First-principles data

Compound & Space group & Method & ΔH$_f$ [eV per atom] \\
\hline
orthorhombic Pd$_3$Ge & Pmmn & PBEsol & -0.36 \\
monoclinic NaFeHfTe$_4$ & Cm & r²SCAN & -0.61 \\